{"compound": "Lu₃ScS₄", "space_group": "Pm-3m, cubic", "system": "point defect V_S⁰ (next to 6 Lu), 32-atom simulation cell, with respect to the elemental phases", "method": "r²SCAN+SOC", "remark": "doubtful: it includes the strain energy of another functional's geometry", "defect formation energy [eV]": 4.1}
{"compound": "LaOI", "space_group": "P4/nmm, tetragonal", "system": "point defect Hᵢ⁰, 24-atom simulation cell, with respect to the elemental phases", "method": "LDA", "defect formation energy [eV]": 2.7}
{"compound": "TiTaC₂", "space_group": "R-3m, rhombohedral", "system": "point defect Oᵢ⁰, 28-atom simulation cell, with respect to the elemental phases", "method": "PBE", "remark": "doubtful: it includes the strain energy of another functional's geometry", "defect formation energy [eV]": 2.6}
{"compound": "SrRuO₃", "space_group": "Cmcm, orthorhombic", "system": "point defect V_O⁰ (4-fold site), 30-atom simulation cell, with respect to the elemental phases", "method": "LDA", "defect formation energy [eV]": 4.7}
{"compound": "TiO₂(B)", "space_group": "C2/m, monoclinic", "system": "point defect V_Ti⁰ (5-fold site), O-rich environment, 36 atoms per supercell", "method": "r2SCAN", "remark": "doubtful: it includes the strain energy of another functional's geometry", "defect formation energy [eV]": 4.5}
{"compound": "ordered K₀.₅Rb₀.₅Au", "space_group": "Fm-3m, cubic", "system": "point defect V_Rb⁰, 32-atom simulation cell, with respect to the elemental phases", "method": "PBE", "remark": "doubtful", "defect formation energy [eV]": 2.5}
{"compound": "IrCoCu2Al4", "space_group": "Cmm2", "system": "neutral Al vacancy (site 2 of 3), 32-atom cell, from the pure elements", "method": "PBEsol", "defect formation energy [eV]": 2.7}
{"compound": "InGaAlSb₃", "space_group": "P1, triclinic", "system": "point defect V_Al⁰ (site 1 of 2), 24-atom simulation cell, with respect to the elemental phases", "method": "PBEsol", "defect formation energy [eV]": 2.1}
{"compound": "wolframite NiWO₄", "system": "point defect W_Ni⁰, 24-atom simulation cell, with respect to the elemental phases", "method": "PBEsol", "remark": "not the ground state; doubtful", "defect formation energy [eV]": -0.8}
{"compound": "ScSbSeTe₂", "space_group": "R3m, rhombohedral", "system": "point defect V_Te⁰ (next to 3 Sc), 35-atom supercell, -1% in-plane biaxial strain, (0001)-oriented in the ordered crystal's frame, pure-element reservoirs", "method": "PET-OMat-S (machine-learned potential)", "defect formation energy [eV]": 1.5}
{"compound": "anatase HfO2", "space_group": "I41/amd", "system": "neutral Hf vacancy, 30-atom cell, Hf-rich", "method": "PBE", "remark": "doubtful: it includes the strain energy of another functional's geometry", "defect formation energy [eV]": 17.9}
{"compound": "2H-CuAlO2", "space_group": "P63/mmc", "system": "neutral Al-on-Cu antisite, 32-atom cell, from the pure elements", "method": "PBE", "defect formation energy [eV]": -0.4}
{"compound": "tetragonal SiS₂", "space_group": "I-42d, tetragonal", "system": "point defect V_Si⁰, Si-rich environment, 24 atoms per supercell", "method": "revTPSS", "remark": "doubtful: it includes the strain energy of another functional's geometry", "defect formation energy [eV]": 4.7}
{"compound": "ordered AlSb₀.₅As₀.₅", "space_group": "P-4m2, tetragonal", "system": "point defect V_Sb⁰, 32-atom simulation cell, with respect to the elemental phases", "method": "PBE", "defect formation energy [eV]": 2.9}
{"compound": "Zr₂SiGeO₈", "space_group": "I-4, tetragonal", "system": "point defect Oᵢ⁰, 24-atom simulation cell, with respect to the elemental phases", "method": "PBE", "remark": "doubtful: it includes the strain energy of another functional's geometry", "defect formation energy [eV]": 2.6}
{"compound": "W₃MoS₅Se₃", "space_group": "P3m1, trigonal", "system": "point defect V_S⁰ (site 3 of 5), 36-atom simulation cell, with respect to the elemental phases", "method": "PBE+D3(BJ)", "remark": "doubtful", "defect formation energy [eV]": 3.4}
{"compound": "GaAlNP", "space_group": "P3m1", "system": "neutral N-on-Ga antisite, 36-atom cell, from the pure elements", "method": "PBE", "defect formation energy [eV]": 4.9}
{"compound": "HfPtSi", "space_group": "Pnma", "system": "neutral Pt-on-Si antisite, 24-atom cell, from the pure elements", "method": "r2SCAN", "defect formation energy [eV]": 1.3}
{"compound": "Zr4WC5", "space_group": "R-3m", "system": "neutral H interstitial, 30-atom cell, from the pure elements", "method": "PET-OMat-S (machine-learned potential)", "defect formation energy [eV]": 0.7}
{"compound": "Cd₄ZnSe₄Te", "space_group": "Cm, monoclinic", "system": "point defect V_Se⁰ (site 3 of 4), 30-atom simulation cell, with respect to the elemental phases", "method": "LDA", "remark": "doubtful: it includes the strain energy of another functional's geometry", "defect formation energy [eV]": 3.4}
{"compound": "ordered Sb₂Se₁.₅Te₁.₅", "space_group": "P-1, triclinic", "system": "point defect V_Te⁰ (6-fold site), 30-atom simulation cell, with respect to the elemental phases", "method": "PBE+D3(BJ)", "defect formation energy [eV]": 1.6}
{"compound": "Sn2GeSi5", "space_group": "R3m", "system": "neutral Si vacancy (next to 4 Sn), 32-atom cell, from the pure elements", "method": "PET-OMAD-S (machine-learned potential)", "defect formation energy [eV]": 0.9}
{"compound": "ordered Si₀.₃₇₅Ge₀.₆₂₅", "space_group": "Pmm2, orthorhombic", "system": "point defect V_Ge⁰ (site 2 of 4), biaxially strained by +0.75% in the (100) plane ({110} in cubic notation), cell of 32 atoms, germanium-rich conditions", "method": "LDA", "remark": "doubtful", "defect formation energy [eV]": 2.9}
{"compound": "Co₃NiSi₈", "space_group": "Cmmm, orthorhombic", "system": "point defect Ni_Co⁰ (site 2 of 2), 24-atom simulation cell, with respect to the elemental phases", "method": "SevenNet-l3i5 (machine-learned potential)", "defect formation energy [eV]": 0.4}
{"compound": "ordered MoS₀.₅Se₁.₅", "space_group": "P3m1, trigonal", "system": "point defect Se_Mo⁰ (next to 3 S and 3 Se), 24-atom simulation cell, with respect to the elemental phases", "method": "MACE-MPA-0+D3(BJ) (machine-learned potential)", "defect formation energy [eV]": 4.3}
{"compound": "InGaAl₂O₆", "space_group": "P1, triclinic", "system": "point defect Fᵢ⁰, 30-atom simulation cell, with respect to the elemental phases", "method": "r2SCAN", "defect formation energy [eV]": -0.2}
{"compound": "MoNbSe4", "space_group": "P-6m2", "system": "neutral Mo-on-Nb antisite, 24-atom cell, from the pure elements", "method": "PET-OMat-S (machine-learned potential)", "remark": "doubtful: it includes the strain energy of another functional's geometry", "defect formation energy [eV]": 0.4}
{"compound": "Sc₂InN₃", "space_group": "I4/mmm, tetragonal", "system": "point defect Oᵢ⁰, 30-atom simulation cell, with respect to the elemental phases", "method": "LDA", "remark": "doubtful: it includes the strain energy of another functional's geometry", "defect formation energy [eV]": -0.4}
{"compound": "chalcopyrite ZnGeP2", "space_group": "I-42d", "system": "neutral P-on-Ge antisite, 32-atom cell, from the pure elements", "method": "PBE", "defect formation energy [eV]": 1.3}
{"compound": "2H ε-GaSe", "system": "point defect V_Se⁰ (site 1 of 2), Ga-rich environment, 32 atoms per supercell", "method": "optB86b-vdW", "remark": "doubtful: it includes the strain energy of another functional's geometry", "defect formation energy [eV]": 1.7}
{"compound": "ordered NiAs₀.₅Sb₀.₅", "space_group": "P-6m2, hexagonal", "system": "point defect V_Sb⁰, 32-atom simulation cell, with respect to the elemental phases", "method": "PET-OMAD-S (machine-learned potential)", "defect formation energy [eV]": 2.0}
{"compound": "GeSiN₂O", "space_group": "P2₁, monoclinic", "system": "point defect V_O⁰, 30-atom simulation cell, with respect to the elemental phases", "method": "r2SCAN", "remark": "doubtful: it includes the strain energy of another functional's geometry", "defect formation energy [eV]": 4.5}